DFT results

According to r2SCAN+D3(BJ), C₃Te₂ (space group Cmce) (P = 8 GPa) has a density of states within about 0.4 eV of the Fermi energy of 0.378 states/eV per atom.